Simulation summary

| compound | case | functional | remark | ΔE_B(Sc 2p) relative to Sc_Mg (q = +1) [eV] |
|---|---|---|---|---|
| B1 MgO | Mg-site Sc complexed with an O vacancy (ScMg–VO), charge +1, atom: Sc with 5 O at 2.10 Å, part of the defect | HSE06 ΔSCF on r²SCAN geometries | such values missed their lab check, which had only other elements | -0.96 |